Computed values

Pb2AlTaO6 (Fm-3m), on the lattice of Ba2AlTaO6 | HSE06+BSE | refractive index at 589 nm with excitons 2.701
LuFrS$_{2}$ (P6$_{3}$/mmc, #194) | HLE16 | mean electronic relative permittivity 4.066 | long-wavelength refractive index (mean over directions) 2.017 | birefringence (extraordinary less ordinary index) -0.078
NiPdGe (P4/nmm, #129), +0.5% uniaxial strain along [001] | r2SCAN | volume 13.5 Å³/atom
TiFeNiAl (F-43m) | mBEEF | net magnetic moment 0.25 μB/atom